Q: What does PBE+D3(BJ) give for HfSSe [P-3m1] (P-3m1 order with 38% unlike pairs)?
A: The calculated density is 7.009 g/cm3, the mean NN distance is 2.579 Å, the cell length a is 3.657 Å and the unit-cell edge length c is 23.69 Å.

Q: What does SevenNet-l3i5 (machine-learned potential) give for trigonal Pt<sub>9</sub>Al<sub>2</sub>Ge [P-3m1]?
A: The bulk modulus B<sub>0</sub> is 214 GPa.